DFT results

According to r2SCAN meta-GGA, a pyrite-type palladium diarsenide(001) slab (9.0 Å film) has a surface energy γ of 0.88 J/m2.